Calculated properties

water attack facilitated by NH₃(aq) on the SiN_x model cluster Si(NH₂)(OH)₂-N(SiH₃)₂ with rupture of the Si–N bond, plus 3 explicit H2O, etchant conc. 1 M, proceeding associatively / ωB97M-V/C-PCM//B3LYP-D4 (remark: this method missed its lab check) / complexation free energy at 25 °C (reactant complex minus separated reactants) 25.4 kJ mol⁻¹ / free energy of TS1 (Si–O formation with H transfer) relative to the isolated reactants at 25 °C 61.5 kJ mol⁻¹ / ΔG(INT1, adduct) at 25 °C relative to separated reactants 60.6 kJ mol⁻¹ / ΔG of TS2 vs. separated reactants (H transfer, 25 °C) 73.9 kJ mol⁻¹ / Gibbs energy ΔG of the 2nd intermediate (addition complex) relative to the infinitely separated reactants at 25 °C 14.8 kJ mol⁻¹ / Gibbs energy ΔG at 25 °C of the third intermediate (an adduct) referenced to infinitely separated reactants 64.4 kJ mol⁻¹
the aqueous oxidation of the Ge-Si bond of GeH(SiH3)2-SiH3 (a cluster model of SiGe) by H2O2 with F⁻, 3 further explicit waters, etchant at 1 mol/L, its parts already together, multistep oxidation / LC-ωPBE-D3(BJ)/SMD//B3LYP-D4 (remark: this method missed its lab check) / complexation free energy at 25 °C (reactant complex minus separated reactants) 24.7 kJ mol⁻¹ / free energy of the Si–F bond-forming transition state TS1 relative to the isolated reactants at 25 °C 53.1 kJ mol⁻¹ / G_rel (intermediate, scissile bond intact, 25 °C, zero at separated reactants) 49.9 kJ mol⁻¹ / Gibbs energy of the second transition state relative to the separated reactants (Ge-O forms, Si-O forms, Ge-Si breaks, O-O breaks and H transfer, 25 °C) 133.8 kJ/mol / relative Gibbs energy of the post-reaction complex (25 °C, separated reactants as zero) -389.9 kJ mol⁻¹
Si-O scission by HO₂⁻(aq) (no O-O scission in the anion, SiO₂ modeled as the cluster Si(OSiH₃)(OH)₂-OH), plus 3 explicit H2O, etchant conc. 1 M, proceeding associatively / LC-ωPBE-D3(BJ)/SMD//B3LYP-D4 (remark: this method missed its lab check) / complexation free energy at 25 °C (reactant complex minus separated reactants) -16.2 kJ mol⁻¹ / free energy of the Si–O bond-forming transition state TS1 relative to the isolated reactants at 25 °C 24.7 kJ mol⁻¹ / free energy ΔG of the reaction intermediate referenced to infinitely separated reactants (adduct, 25 °C) 9.4 kJ mol⁻¹ / G(TS2) − G(separated reactants) for Si–O bond breaking with H transfer at 25 °C 60.8 kJ mol⁻¹ / relative Gibbs energy of the post-reaction complex (25 °C, separated reactants as zero) 7.9 kJ mol⁻¹
the aqueous oxidation of the In-N bond of InCl2(H2O)-NH2 (a cluster model of InN) by Br2, 3 further explicit waters, etchant at 1 mol/L, multistep oxidation / ωB97M-V/SMD//B3LYP-D4 (remark: this method missed its lab check; includes the metal's uptake of water; the metal may hold too few waters) / complexation free energy at 25 °C (reactant complex minus separated reactants) 10.2 kJ mol⁻¹ / Gibbs energy of the first intermediate relative to the separated reactants, with the bond whole and no new group other than water on the metal, 25 °C -1.0 kJ mol⁻¹ / ΔG_INT2 vs. infinitely separated reactants, intact bond and no new non-aqua ligand at the metal after oxidant scission, 25 °C -23.0 kJ mol⁻¹ / free energy of the In–Br bond-forming transition state TS3 relative to the isolated reactants at 25 °C 4.1 kJ mol⁻¹ / Gibbs energy of the third intermediate relative to the separated reactants (with the bond whole and a new group other than water on the metal after the oxidant has split, 25 °C) -33.4 kJ/mol / G(TS4) − G(separated reactants) for In-N cleavage at 25 °C -2.3 kJ mol⁻¹
cleavage of the Ta–O bond by aqueous F⁻ in the TaO(OH)₂-OTaO(OH)₂ cluster model of Ta₂O₅, 1 M etchant, 6 more waters treated explicitly, bond from the metal to the incoming group forms first / r²SCAN-D4/SMD//B3LYP-D4 (remark: this method missed its lab check; includes the metal's uptake of water; the metal may hold too few waters; forms with a further bridge, which can be much lower, were left out) / complexation free energy at 25 °C (reactant complex minus separated reactants) -104.4 kJ mol⁻¹ / free energy of the Ta–F bond-forming transition state TS1 relative to the isolated reactants at 25 °C -89.0 kJ mol⁻¹ / Gibbs free energy of the first intermediate (bond intact, new non-water ligand on the metal) relative to the separated reactants at 25 °C -134.0 kJ mol⁻¹ / ΔG of TS2 vs. separated reactants (H transfer, 25 °C) -105.1 kJ mol⁻¹ / Gibbs energy of the 2nd intermediate with respect to the infinitely separated reactants at 25 °C (bond retained, new group other than water coordinated to the metal) -113.6 kJ mol⁻¹ / relative Gibbs energy of TS3 (Ta-O scission, 25 °C, separated reactants = 0) -82.8 kJ mol⁻¹
cleavage of the Si–O bond by aqueous F⁻ in the Si(OSiH₃)(OH)₂-OSiH₃ cluster model of SiO₂, no added explicit waters, c(etchant) = 1 mol dm⁻³, via an associative pathway / r²SCAN-D4/SMD//B3LYP-D4 (remark: this method missed its lab check; with so few waters the separated reactants lie too high, so the etchant seems too reactive) / complexation free energy at 25 °C (reactant complex minus separated reactants) -51.0 kJ mol⁻¹ / free energy of the Si–F bond-forming transition state TS1 relative to the isolated reactants at 25 °C -33.6 kJ mol⁻¹ / free energy ΔG of the reaction intermediate referenced to infinitely separated reactants (adduct, 25 °C) -61.1 kJ mol⁻¹ / Gibbs energy of the Si–O cleavage transition state (TS2) at 25 °C measured from the reactants at infinite separation -20.2 kJ mol⁻¹ / relative Gibbs energy of the post-reaction complex (25 °C, separated reactants as zero) -46.6 kJ mol⁻¹
NH₃-promoted hydrolytic cleavage of the Si–O bond of Si(NH₂)₃-OSiH₃ (a cluster representing silicon oxynitride) in water, plus 3 explicit H2O, etchant conc. 1 M, proceeding associatively / ωB97M-V/SMD//B3LYP-D4 (remark: this method missed its lab check) / complexation free energy at 25 °C (reactant complex minus separated reactants) 20.3 kJ mol⁻¹ / free energy of TS1 (Si–O formation with H transfer) relative to the isolated reactants at 25 °C 49.9 kJ mol⁻¹ / ΔG(INT1, adduct) at 25 °C relative to separated reactants 49.4 kJ mol⁻¹ / Gibbs energy ΔG of the 2nd intermediate (addition complex) relative to the infinitely separated reactants at 25 °C -5.6 kJ mol⁻¹ / relative Gibbs energy of TS3 (Si-O scission, 25 °C, separated reactants = 0) 62.4 kJ mol⁻¹ / relative Gibbs energy of the post-reaction complex (25 °C, separated reactants as zero) -13.7 kJ mol⁻¹
SnF₃–OSn(OH)₃ + H₃O⁺(aq) (Sn–O acid hydrolysis, SnO₂ cluster model), hydrolysis reaction, 3 additional explicit waters, etchant concentration 1 mol/L / LC-ωPBE-D3(BJ)/SMD//B3LYP-D4 (remark: this method missed its lab check; includes the metal's uptake of water; the metal may hold too few waters; forms with a further bridge, which can be much lower, were left out) / complexation free energy at 25 °C (reactant complex minus separated reactants) -148.2 kJ mol⁻¹ / free-energy level of the transition state relative to the separated reactants, Sn-O bond scission with H transfer, 25 °C -82.7 kJ mol⁻¹ / relative Gibbs energy of the post-reaction complex (25 °C, separated reactants as zero) -120.5 kJ mol⁻¹
aqueous cleavage of the Ge-Ge bond of Ge(OGeH3)(GeH3)2-GeH3 (a cluster model of germanium under its native oxide) by HF, 3 more waters included explicitly, 1 mol dm⁻³ etchant, proceeds directly with no adduct / r²SCAN-D4/SMD//B3LYP-D4 (remark: this method missed its lab check) / complexation free energy at 25 °C (reactant complex minus separated reactants) 16.4 kJ mol⁻¹ / Gibbs energy of activation Δ‡G at 25 °C for step 1 (germanium–fluorine bond formation, germanium–germanium bond cleavage and hydrogen transfer) referenced to the separated reactants 135.5 kJ mol⁻¹ / Gibbs energy with respect to the infinitely separated reactants of the intermediate with the bond cleaved and a new group attached to the centre at 25 °C 118.9 kJ mol⁻¹ / relative Gibbs energy of the post-reaction complex (25 °C, separated reactants as zero) 14.0 kJ mol⁻¹
OH⁻-induced splitting of the Si–Si linkage in SiH(SiH₃)(OH)-SiH₃ (a molecular model of silicon) in water with N(CH₃)₄⁺ present, 3 more waters included explicitly, 1 mol dm⁻³ etchant with its components already associated, proceeds associatively / r²SCAN-D4/SMD//B3LYP-D4 (remark: this method missed its lab check) / complexation free energy at 25 °C (reactant complex minus separated reactants) -23.4 kJ mol⁻¹ / free energy of TS1 (Si–O formation with H transfer) relative to the isolated reactants at 25 °C 32.0 kJ mol⁻¹ / ΔG(INT1, adduct) at 25 °C relative to separated reactants 13.0 kJ mol⁻¹ / G_rel of the second TS (Si–Si bond rupture, 25 °C, zero at the isolated reactants) 16.0 kJ mol⁻¹ / Gibbs energy of the 2nd intermediate with respect to the infinitely separated reactants at 25 °C (bond ruptured, new group attached to the centre) -10.8 kJ mol⁻¹ / ΔG‡ for H transfer via TS3 measured from the separated reactants at 25 °C -18.6 kJ mol⁻¹
the aqueous cleavage of the W-O bond of WO2(OH)-OWO2OH (a cluster model of WO3) by HF2⁻, 2 further explicit waters, etchant at 1 mol/L, a path on which the metal first binds the new group / r²SCAN-D4/SMD//B3LYP-D4 (remark: this method missed its lab check; includes the metal's uptake of water; the metal may hold too few waters; forms with a further bridge, which can be much lower, were left out) / complexation free energy at 25 °C (reactant complex minus separated reactants) -54.5 kJ mol⁻¹ / free energy of the W–F bond-forming transition state TS1 relative to the isolated reactants at 25 °C -41.8 kJ mol⁻¹ / Gibbs free energy of the first intermediate (bond intact, new non-water ligand on the metal) relative to the separated reactants at 25 °C -72.5 kJ mol⁻¹ / ΔG(TS2, W–F formation + H transfer) vs. separated reactants at 25 °C -64.9 kJ mol⁻¹ / Gibbs energy of the 2nd intermediate with respect to the infinitely separated reactants at 25 °C (bond retained, new group other than water coordinated to the metal) -100.7 kJ mol⁻¹ / relative Gibbs energy of the post-reaction complex (25 °C, separated reactants as zero) -76.9 kJ mol⁻¹
Si-N bond-breaking reaction in wet etching of silicon nitride (modeled as a Si(NHSiH₃)(NH₂)₂-NH₂ cluster) by aqueous HF₂⁻ with NH₄⁺, 3 more waters included explicitly, 1 mol dm⁻³ etchant with its components already associated, proceeds associatively / ωB97M-V/C-PCM//B3LYP-D4 (remark: this method missed its lab check) / complexation free energy at 25 °C (reactant complex minus separated reactants) 20.2 kJ mol⁻¹ / free energy of the Si–F bond-forming transition state TS1 relative to the isolated reactants at 25 °C 39.0 kJ mol⁻¹ / free energy ΔG of the reaction intermediate referenced to infinitely separated reactants (adduct, 25 °C) -21.9 kJ mol⁻¹ / Gibbs energy of the Si–N cleavage transition state (TS2) at 25 °C measured from the reactants at infinite separation -2.3 kJ mol⁻¹ / relative Gibbs energy of the post-reaction complex (25 °C, separated reactants as zero) -48.4 kJ mol⁻¹
aqueous cleavage of the Ge-Ge bond of Ge(OGeH3)2(GeH3)-GeH3 (a cluster model of germanium under its native oxide) by F⁻, 3 more waters included explicitly, 1 mol dm⁻³ etchant, proceeds directly with no adduct / LC-ωPBE-D3(BJ)/SMD//B3LYP-D4 (remark: this method missed its lab check) / complexation free energy at 25 °C (reactant complex minus separated reactants) 39.1 kJ mol⁻¹ / ΔG(INT1) relative to the separated reactants, bond broken with a new group on the center, 25 °C 124.1 kJ mol⁻¹ / Gibbs energy of the 2nd intermediate with respect to the infinitely separated reactants at 25 °C (bond ruptured, new group attached to the centre) 135.8 kJ mol⁻¹ / ΔG‡ for H transfer via TS3 measured from the separated reactants at 25 °C 136.5 kJ mol⁻¹ / relative Gibbs energy of the post-reaction complex (25 °C, separated reactants as zero) 35.9 kJ mol⁻¹
aqueous In(OH)₂(H₂O)-AsH₂ + HF reaction (In–As cleavage, InAs cluster model), 1 M etchant, 4 more waters treated explicitly, bond from the metal to the incoming group forms first / PBE0-D3(BJ)/SMD//B3LYP-D4 (remark: this method missed its lab check; includes the metal's uptake of water; the metal may hold too few waters) / complexation free energy at 25 °C (reactant complex minus separated reactants) -25.8 kJ mol⁻¹ / Gibbs free energy of the first intermediate (bond intact, new non-water ligand on the metal) relative to the separated reactants at 25 °C 0.4 kJ mol⁻¹ / TS2 free energy vs. free reactants (3 H transfers, 25 °C) 55.8 kJ mol⁻¹ / Gibbs energy of the 2nd intermediate with respect to the infinitely separated reactants at 25 °C (bond retained, new group other than water coordinated to the metal) 21.0 kJ mol⁻¹ / relative Gibbs energy of TS3 (In-As scission, 25 °C, separated reactants = 0) 31.2 kJ mol⁻¹ / relative Gibbs energy of the post-reaction complex (25 °C, separated reactants as zero) 26.2 kJ mol⁻¹
the aqueous oxidation of the Si-H bond of SiH(SiH3)(OH)-H (a cluster model of silicon) by H2O2, 3 further explicit waters, etchant at 1 mol/L, multistep oxidation / ωB97M-V/SMD//B3LYP-D4 (remark: this method missed its lab check) / complexation free energy at 25 °C (reactant complex minus separated reactants) 24.5 kJ mol⁻¹ / free energy ΔG of the reaction intermediate referenced to infinitely separated reactants (adduct, 25 °C) 75.3 kJ mol⁻¹ / TS2 free energy relative to the sum of the isolated reactants (H-O forms as Si-H and O-O break with H transfer, T = 25 °C) 123.7 kJ mol⁻¹ / relative Gibbs energy of the post-reaction complex (25 °C, separated reactants as zero) -425.5 kJ mol⁻¹
HF-aided breaking of the Si-F bond of Si(OH)F₂-F by H2O under aqueous conditions, plus 3 explicit H2O, etchant conc. 1 M, proceeding associatively / r²SCAN-D4/SMD//B3LYP-D4 (remark: this method missed its lab check) / complexation free energy at 25 °C (reactant complex minus separated reactants) 15.8 kJ mol⁻¹ / free energy of the Si–O bond-forming transition state TS1 relative to the isolated reactants at 25 °C 27.2 kJ mol⁻¹
aqueous reaction of H₂O₂ with Ge(OH)₂F-GeH₃ (a model cluster for germanium) that oxidizes the Ge–Ge bond, extra explicit H2O: 3, etchant: 1 mol/L, reaction type: multistep oxidation / ωB97M-V/C-PCM//B3LYP-D4 (remark: this method missed its lab check) / complexation free energy at 25 °C (reactant complex minus separated reactants) 21.1 kJ mol⁻¹ / free energy ΔG of the reaction intermediate referenced to infinitely separated reactants (adduct, 25 °C) 39.0 kJ mol⁻¹ / free energy of the second transition state (Ge–O bond forming, Ge–Ge and O–O bonds breaking, hydrogen transfer) with respect to the isolated reactants at 25 °C 105.1 kJ mol⁻¹ / relative Gibbs energy of the post-reaction complex (25 °C, separated reactants as zero) -344.3 kJ mol⁻¹
aqueous cleavage of the Si-O bond of Si(OH)2-O in the ring Si(OH)2O(SiH2O) (a cluster model of strained SiO2) by HF2⁻ with NH4⁺, 3 more waters included explicitly, 1 mol dm⁻³ etchant with its components already associated, proceeds associatively / ωB97M-V/C-PCM//B3LYP-D4 (remark: this method missed its lab check) / complexation free energy at 25 °C (reactant complex minus separated reactants) 13.6 kJ mol⁻¹ / free energy of TS1 (Si–F formation with H transfer) relative to the isolated reactants at 25 °C 26.2 kJ mol⁻¹ / free energy ΔG of the reaction intermediate referenced to infinitely separated reactants (adduct, 25 °C) -25.1 kJ mol⁻¹ / G(TS2) − G(separated reactants) for Si–O bond breaking with H transfer at 25 °C -18.1 kJ mol⁻¹ / relative Gibbs energy of the post-reaction complex (25 °C, separated reactants as zero) -99.7 kJ mol⁻¹
the aqueous cleavage of the Si-P bond of SiH2(OH)-PH2 (a cluster model of phosphorus-doped silicon) by water (helped by H3PO4), 3 further explicit waters, etchant at 1 mol/L, associative path / PBE0-D3(BJ)/SMD//B3LYP-D4 (remark: this method missed its lab check) / complexation free energy at 25 °C (reactant complex minus separated reactants) 10.7 kJ mol⁻¹ / Gibbs energy of the first transition state relative to the separated reactants, 2 H transfers, 25 °C 62.2 kJ mol⁻¹ / G_rel of the first intermediate (uncleaved bond) at 25 °C, referenced to the free reactants 54.5 kJ mol⁻¹ / G_rel(TS2) at 25 °C (Si–O bond making, isolated reactants = 0) 72.1 kJ mol⁻¹ / Gibbs energy ΔG of the 2nd intermediate (addition complex) relative to the infinitely separated reactants at 25 °C 37.8 kJ mol⁻¹ / relative Gibbs energy of the post-reaction complex (25 °C, separated reactants as zero) -42.0 kJ mol⁻¹
aqueous cleavage of the Si-N bond of Si(OSi(OH)3)(OH)2-NHSiH3 (a cluster model of nitride with silica on it) by HF with HCl, 3 more waters included explicitly, 1 mol dm⁻³ etchant with its components already associated, proceeds associatively / LC-ωPBE-D3(BJ)/SMD//B3LYP-D4 (remark: this method missed its lab check) / complexation free energy at 25 °C (reactant complex minus separated reactants) 0.1 kJ mol⁻¹ / free energy of TS1 (Si–F formation with H transfer) relative to the isolated reactants at 25 °C 17.2 kJ mol⁻¹ / free energy ΔG of the reaction intermediate referenced to infinitely separated reactants (adduct, 25 °C) -29.3 kJ mol⁻¹ / Gibbs energy of the Si–N cleavage transition state (TS2) at 25 °C measured from the reactants at infinite separation -1.9 kJ mol⁻¹ / relative Gibbs energy of the post-reaction complex (25 °C, separated reactants as zero) -66.4 kJ mol⁻¹
HF₂⁻-induced splitting of Ga(NH₂)₂(NH₃)-NHGa(NH₂)₂(NH₃) (GaN model cluster) at its Ga–N bond under aqueous conditions, 1 M etchant, 3 more waters treated explicitly, bond from the metal to the incoming group forms first / ωB97M-V/C-PCM//B3LYP-D4 (remark: this method missed its lab check; includes the metal's uptake of water; the metal may hold too few waters; forms with a further bridge, which can be much lower, were left out) / complexation free energy at 25 °C (reactant complex minus separated reactants) -88.8 kJ mol⁻¹ / free energy of the Ga–F bond-forming transition state TS1 relative to the isolated reactants at 25 °C -48.9 kJ mol⁻¹ / relative Gibbs energy ΔG of the intermediate (bond uncleaved, incoming non-water group bound to the metal, 25 °C, separated reactants as zero) -69.2 kJ mol⁻¹ / Gibbs energy of the Ga–N cleavage transition state (TS2) at 25 °C measured from the reactants at infinite separation -37.4 kJ mol⁻¹ / relative Gibbs energy of the post-reaction complex (25 °C, separated reactants as zero) -79.5 kJ mol⁻¹
the aqueous cleavage of the Si-H bond of SiH2(SiH3)-H (a cluster model of silicon) by acid hydrolysis with H3O⁺, 3 further explicit waters, etchant at 1 mol/L, direct path with no adduct / PBE0-D3(BJ)/SMD//B3LYP-D4 (remark: this method missed its lab check; probably too high, as the hydronium must stay beside the bond) / complexation free energy at 25 °C (reactant complex minus separated reactants) 30.5 kJ mol⁻¹ / Gibbs free energy of activation for Si–O bond formation, Si–H bond cleavage and 2 H transfers at 25 °C relative to the separated reactants 127.0 kJ mol⁻¹
aqueous cleavage of the Si-O bond of Si(OH)2F-OH by HF2⁻ with NH4⁺, 3 more waters included explicitly, 1 mol dm⁻³ etchant with its components already associated, proceeds associatively / PBE0-D3(BJ)/SMD//B3LYP-D4 (remark: this method missed its lab check) / complexation free energy at 25 °C (reactant complex minus separated reactants) -2.7 kJ mol⁻¹ / free energy of TS1 (Si–F formation with H transfer) relative to the isolated reactants at 25 °C 32.7 kJ mol⁻¹ / ΔG(INT1, adduct) at 25 °C relative to separated reactants 7.5 kJ mol⁻¹ / Gibbs energy ΔG of the 2nd intermediate (addition complex) relative to the infinitely separated reactants at 25 °C 19.3 kJ mol⁻¹ / relative Gibbs energy of TS3 (Si-O scission, 25 °C, separated reactants = 0) 30.5 kJ mol⁻¹ / relative Gibbs energy of the post-reaction complex (25 °C, separated reactants as zero) -9.4 kJ mol⁻¹
the aqueous cleavage of the Ge-Ge bond of GeH2(OH)-GeH3 (a cluster model of germanium) by acid hydrolysis with H3O⁺, 3 further explicit waters, etchant at 1 mol/L, direct path with no adduct / r²SCAN-D4/SMD//B3LYP-D4 (remark: this method missed its lab check; probably too high, as the hydronium must stay beside the bond) / complexation free energy at 25 °C (reactant complex minus separated reactants) 18.9 kJ mol⁻¹ / ΔGTS (relative to separated reactants, Ge-O formation, Ge-Ge cleavage, H transfer, T = 25 °C) 173.4 kJ mol⁻¹ / relative Gibbs energy of the post-reaction complex (25 °C, separated reactants as zero) 20.2 kJ mol⁻¹
aqueous cleavage of the Si-C bond of SiF3-CH=CH2 (a cluster model of a low-k film, as made or after a plasma) by water, microsolvated by 3 additional waters, in pure water, associative channel / ωB97M-V/SMD//B3LYP-D4 (remark: this method missed its lab check) / complexation free energy at 25 °C (reactant complex minus separated reactants) 27.0 kJ mol⁻¹ / free energy of the Si–O bond-forming transition state TS1 relative to the isolated reactants at 25 °C 30.8 kJ mol⁻¹ / ΔG(INT1, adduct) at 25 °C relative to separated reactants 21.3 kJ mol⁻¹ / ΔG of TS2 vs. separated reactants (H transfer, 25 °C) 21.7 kJ mol⁻¹ / Gibbs energy ΔG of the 2nd intermediate (addition complex) relative to the infinitely separated reactants at 25 °C 21.6 kJ mol⁻¹ / Gibbs energy of the third transition state relative to the separated reactants (Si-O forms, Si-C breaks and 2 H transfers, 25 °C) 117.8 kJ/mol
aqueous cleavage of the Si-O bond of Si(OH)3-OPO(OH)2 (a cluster model of phosphosilicate glass) by HF2⁻ with NH4⁺, 3 more waters included explicitly, 1 mol dm⁻³ etchant with its components already associated, proceeds associatively / LC-ωPBE-D3(BJ)/SMD//B3LYP-D4 (remark: this method missed its lab check) / complexation free energy at 25 °C (reactant complex minus separated reactants) -24.9 kJ mol⁻¹ / ΔG(separated reactants → TS1) for Si-F formation with 2 H transfers at 25 °C 11.0 kJ mol⁻¹ / free energy ΔG of the reaction intermediate referenced to infinitely separated reactants (adduct, 25 °C) -26.1 kJ mol⁻¹ / G(TS2) − G(separated reactants) for Si–O bond breaking with H transfer at 25 °C -14.9 kJ mol⁻¹ / relative Gibbs energy of the post-reaction complex (25 °C, separated reactants as zero) -33.8 kJ mol⁻¹
the aqueous cleavage of the In-N bond of In(OH)F(H2O)-NHIn(OH)2(H2O) (a cluster model of InN) by H3PO4, 3 further explicit waters, etchant at 1 mol/L, a path on which the metal first binds the new group / r²SCAN-D4/SMD//B3LYP-D4 (remark: this method missed its lab check; includes the metal's uptake of water; the metal may hold too few waters; forms with a further bridge, which can be much lower, were left out) / complexation free energy at 25 °C (reactant complex minus separated reactants) -95.6 kJ mol⁻¹ / free energy of the In–O bond-forming transition state TS1 relative to the isolated reactants at 25 °C -74.9 kJ mol⁻¹ / relative Gibbs energy ΔG of the intermediate (bond uncleaved, incoming non-water group bound to the metal, 25 °C, separated reactants as zero) -109.8 kJ mol⁻¹ / G(TS2) − G(separated reactants) for In–N bond breaking with H transfer at 25 °C -42.5 kJ mol⁻¹ / relative Gibbs energy of the post-reaction complex (25 °C, separated reactants as zero) -133.0 kJ mol⁻¹
aqueous-phase rupture of the Si-H bond of the Si model Si(SiH₃)₂(OH)-H by HF accompanied by H₃O⁺, 3 more waters included explicitly, 1 mol dm⁻³ etchant with its components already associated, proceeds associatively / LC-ωPBE-D3(BJ)/SMD//B3LYP-D4 (remark: this method missed its lab check) / complexation free energy at 25 °C (reactant complex minus separated reactants) 26.6 kJ mol⁻¹ / ΔG(separated reactants → TS1) for Si-F formation with 2 H transfers at 25 °C 40.0 kJ mol⁻¹ / free energy ΔG of the reaction intermediate referenced to infinitely separated reactants (adduct, 25 °C) 18.4 kJ mol⁻¹ / ΔG‡ of TS2 measured from the separated reactants at 25 °C (Si–H scission and 2 H transfers) 71.1 kJ mol⁻¹ / relative Gibbs energy of the post-reaction complex (25 °C, separated reactants as zero) -60.7 kJ mol⁻¹
aqueous-phase attack of the HF₂⁻ ion that cleaves the Si–N bond of SiF₃-N(SiH₃)₂ (a cluster representing silicon nitride), no added explicit waters, c(etchant) = 1 mol dm⁻³, via an associative pathway / r²SCAN-D4/SMD//B3LYP-D4 (remark: this method missed its lab check; with so few waters the separated reactants lie too high, so the etchant seems too reactive) / complexation free energy at 25 °C (reactant complex minus separated reactants) 23.9 kJ mol⁻¹ / ΔG(INT1, adduct) at 25 °C relative to separated reactants -34.0 kJ mol⁻¹ / ΔG(TS2, Si–F formation + H transfer) vs. separated reactants at 25 °C 9.7 kJ mol⁻¹ / Gibbs energy ΔG of the 2nd intermediate (addition complex) relative to the infinitely separated reactants at 25 °C -82.8 kJ mol⁻¹ / relative Gibbs energy of TS3 (Si-N scission, 25 °C, separated reactants = 0) -74.4 kJ mol⁻¹ / relative Gibbs energy of the post-reaction complex (25 °C, separated reactants as zero) -86.9 kJ mol⁻¹
nucleophilic cleavage of the Si–O bond in Si(OH)₃-OH by aqueous F⁻, plus 6 explicit H2O, etchant conc. 1 M, proceeding associatively / r²SCAN-D4/SMD//B3LYP-D4 (remark: this method missed its lab check) / complexation free energy at 25 °C (reactant complex minus separated reactants) -3.7 kJ mol⁻¹ / free energy of the Si–F bond-forming transition state TS1 relative to the isolated reactants at 25 °C 31.2 kJ mol⁻¹ / free energy ΔG of the reaction intermediate referenced to infinitely separated reactants (adduct, 25 °C) 19.3 kJ mol⁻¹ / Gibbs energy change from the separated reactants to transition state 2 (Si–O bond scission accompanied by 2 hydrogen transfers) at 25 °C 57.2 kJ mol⁻¹ / relative Gibbs energy of the post-reaction complex (25 °C, separated reactants as zero) 3.8 kJ mol⁻¹
aqueous Si-O scission with the HF/H₃O⁺ pair as the etchant (SiH₂(GeH₃)-OH cluster for SiGe), 3 more waters included explicitly, 1 mol dm⁻³ etchant with its components already associated, proceeds associatively / ωB97M-V/SMD//B3LYP-D4 (remark: this method missed its lab check) / complexation free energy at 25 °C (reactant complex minus separated reactants) 25.1 kJ mol⁻¹ / ΔG(separated reactants → TS1) for Si-F formation with 3 H transfers at 25 °C 45.9 kJ mol⁻¹ / free energy ΔG of the reaction intermediate referenced to infinitely separated reactants (adduct, 25 °C) 1.5 kJ mol⁻¹ / relative Gibbs energy of the post-reaction complex (25 °C, separated reactants as zero) -3.4 kJ mol⁻¹
the aqueous cleavage of the Si-Si bond of Si(OH)3-SiF3 (a cluster model of silicon) by OH⁻, 3 further explicit waters, etchant at 1 mol/L, associative path / ωB97M-V/C-PCM//B3LYP-D4 (remark: this method missed its lab check) / complexation free energy at 25 °C (reactant complex minus separated reactants) -41.2 kJ mol⁻¹ / ΔG(separated reactants → TS1) for Si-O formation with 2 H transfers at 25 °C 5.8 kJ mol⁻¹ / ΔG(INT1, adduct) at 25 °C relative to separated reactants -41.4 kJ mol⁻¹ / G_rel of the second TS (Si–Si bond rupture, 25 °C, zero at the isolated reactants) -34.0 kJ mol⁻¹ / Gibbs energy of the 2nd intermediate with respect to the infinitely separated reactants at 25 °C (bond ruptured, new group attached to the centre) -86.2 kJ mol⁻¹ / INT3 free energy at 25 °C referenced to infinitely separated reactants (after bond scission, with a new group on the reaction center) -7.4 kJ mol⁻¹